Calculated properties

hydroxylated (010) surface of β-Ga2O3 with terminal and bridging OH densities of 5.8 and 5.8 nm⁻² respectively, band of the torsion of OH bonded to Ga (the higher in wavenumber of 2 such; 2 modes per cell), 1.4 nm² cell | r2SCAN+rVV10 (remark: not checked against measurements; noisy force constants) | integrated IR absorption intensity per cell, polarised along the surface normal: 24 km/mol
single interstitial Pd atom in a-Ta36Si14N50, relaxed from the largest voids, mean over sites | PBEsol on r2SCAN geometries (remark: the same calculation in r2SCAN missed its lab check; a learned potential made the glass; the glass settled further at some sites; single hops understate the barrier to diffusion) | smallest single-jump activation barrier: 1.19 eV | solution energy at the saddle point of the lowest-barrier hop, relative to bulk Pd: 1.41 eV